Simulation summary

DFT-PBEsol run on Ni3ZnSi2 [P6/mmm] finished: resistivity–mean free path product in the basal plane = 19.66 10⁻¹⁶ Ω m², ρλ along the c-axis = 6.169 10⁻¹⁶ Ω m², Voigt-Reuss-Hill Poisson ratio ν_VRH = 0.277, polycrystalline longitudinal sound velocity = 6.729 km s⁻¹, polycrystalline transverse sound velocity = 3.735 km s⁻¹, Debye temperature from elastic constants = 529.6 K
DFT-PBEsol run on Lu1 Na1 Po1 Te1 [R3m, No. 160], 1 + 1 superlattice finished: average high-frequency dielectric constant = 8.671, long-wavelength index of refraction (isotropic average) = 2.945
r2SCAN+rVV10 run on Mn1 Ni1 Pd1 Se6 [P312, No. 149] (remark: not the ground state) finished: lowest Γ-point phonon frequency excluding acoustic modes (imaginary reported as negative) = 91.91 cm-1
PBEsol+D3(BJ) run on Be1 Se1 Te1 Zn1 [Pmc21, No. 26] finished: electron effective mass m* = 0.31 m_0